SiH2F2 surface species on an MoSi2(112) slab (tetragonal, Si-terminated)
functional: rev-vdW-DF2
F-Si bond length within the adsorbate: 1.60 Å
Si-H bond length within the adsorbate: 1.48 Å